Q: What does HSE06 on HSE06+D3(BJ) geometries give for an added Cl atom (bonded to 3 Mo at 2.47 to 2.75 Å; 1.4 Å into the monolayer MoS2 from the interface) at Cl on S's site with added H (charge +1; spin moment 1 μB; 0.6 Å into the monolayer MoS2 from the interface) in a stack of a-HfO2/1L-MoS2 heterostructure (remark: one small model of the interface)?
A: The net charge on Cl from ground-state IAO population analysis is -0.19 e.

Q: What does HSE give for an added Cl atom (bonded to 1 Si at 2.04 Å; 0.5 Å into the amorphous SiO2 from the interface) at a regular Si-Si bond with added Cl (charge 0; spin moment 1 μB; 1.0 Å into the Si from the interface) in a stack of SiO2 on Si(001) (model 2) (remark: one small model of the interface; the named bond stays whole, and another breaks)?
A: The net charge on Cl from ground-state IAO population analysis is -0.28 e.